Computed values

With SevenNet-0 (machine-learned potential), we obtain for WGe₂ (tungsten germanide) in I4/mmm, no. 139 a ΔHf of -0.02 eV/atom.
Calculations on Ag3In4 in R-3m with PET-OMAD-S (machine-learned potential) yield a ΔHf of 0.03 eV/atom.
Calculations on Sc5In2N7 in C2/m (C2/m order with 33% unlike pairs) with r²SCAN+rVV10 (remark: doubtful: it includes the strain energy of another functional's geometry) yield a ΔHf of -1.62 eV/atom.
With WC, we obtain for SrWF6 in Fm-3m a ΔHf of -2.95 eV/atom.
With DFT-LDA, we obtain for CoPtNiSi3 in Pmm2 (remark: doubtful: it includes the strain energy of another functional's geometry) a ΔHf of -0.42 eV/atom.
Calculations on intermetallic CuInNiSn₂ in P3m1, no. 156 with MACE-MPA-0 (machine-learned potential) yield a ΔHf of 0.00 eV/atom.
With vdW-DF2, we obtain for Hg4ZnSeTe4 in I-4m2 a ΔHf of -0.07 eV/atom.
With MACE-MPA-0 (machine-learned potential), we obtain for NaAlSnPbO₆ in R3, no. 146 a ΔHf of -1.89 eV/atom.
Calculations on intermetallic Sc₂AuIn in P4/mmm, no. 123 with DFT (PBEsol) yield a ΔHf of -0.67 eV/atom.
With r²SCAN+rVV10, we obtain for Sc₂CdGeO₅ in P3m1, no. 156 a ΔHf of -2.48 eV/atom.
With DFT (r2SCAN), we obtain for Ba₂SrRuSe₆ (barium strontium ruthenium selenide) in I4/m, no. 87 a ΔHf of -1.31 eV/atom.
With RPA@r²SCAN, we obtain for intermetallic TiIr₂Al₅ in I4/mmm, no. 139 a ΔHf of -0.67 eV/atom.
With LAK, we obtain for AgCu₅P (silver copper phosphide) in P4/mmm, no. 123 (remark: doubtful: it includes the strain energy of another functional's geometry) a ΔHf of 0.05 eV/atom.
Calculations on Hf2ZrMo3N6 in P-62m with PET-OMat-S (machine-learned potential) yield a ΔHf of -0.96 eV/atom.
Calculations on Sb₅Ga₃N₄As₄ in R3m, no. 160 with DFT (PBEsol) yield a ΔHf of 0.29 eV/atom.
With DFT (r2SCAN), we obtain for GeSi₈C in R3m, no. 160 a ΔHf of 0.20 eV/atom.
With PET-OMat-S (machine-learned potential), we obtain for V2TaC2 in C2/c a ΔHf of -0.54 eV/atom.
With BLYP, we obtain for intermetallic CuIrNi₂Al₄ in Pmm2, no. 25 a ΔHf of -0.64 eV/atom.
Calculations on intermetallic ZrFeCo in Imma, no. 74 with SevenNet-l3i5 (machine-learned potential) yield a ΔHf of -0.34 eV/atom.
Calculations on Rb₅LiSbAs in R3m, no. 160 with PET-OMat-S (machine-learned potential) yield a ΔHf of -0.36 eV/atom.
With DFT (PBEsol), we obtain for BaCaMg₄P₄ (barium calcium magnesium phosphide) in Cmmm, no. 65 a ΔHf of -0.83 eV/atom.
With DFT (r2SCAN), we obtain for FePd2Ga in P4/mmm a ΔHf of -0.32 eV/atom.
Calculations on Cd₃GeO in Pm3̄m, no. 221 with MACE-MPA-0 (machine-learned potential) yield a ΔHf of -0.19 eV/atom.
Calculations on Sc2VNiO6 in P21/c with DFT (PBEsol) (remark: doubtful) yield a ΔHf of -2.69 eV/atom.
With SevenNet-l3i5 (machine-learned potential), we obtain for Cs₃KRb₂S₆ (cesium potassium rubidium sulfide) in Imm2, no. 44 a ΔHf of -0.94 eV/atom.
With DFT-LDA, we obtain for Nb3Co4Al in P4/mmm (remark: doubtful: it includes the strain energy of another functional's geometry) a ΔHf of -0.31 eV/atom.
Calculations on CuSbSe in Pmn2₁, no. 31 with hybrid DFT (HSE06) (remark: doubtful: it includes the strain energy of another functional's geometry) yield a ΔHf of -0.09 eV/atom.
With DFT (r2SCAN), we obtain for AuSnAs (gold tin arsenide) in C2, no. 5 a ΔHf of -0.11 eV/atom.
With PET-MAD-S 1.6 (machine-learned potential), we obtain for Hg4SSe2Te in I-42m a ΔHf of -0.23 eV/atom.
With BLYP, we obtain for Hf2V2SiGe in Cmcm (remark: doubtful: it includes the strain energy of another functional's geometry) a ΔHf of -0.49 eV/atom.
With r²SCAN+rVV10, we obtain for VPtSe₃Te in C2/m, no. 12 a ΔHf of -0.52 eV/atom.
Calculations on CoFe₂Si (cobalt iron silicide) in Fm3̄m, no. 225 with BEEF-vdW yield a ΔHf of -0.21 eV/atom.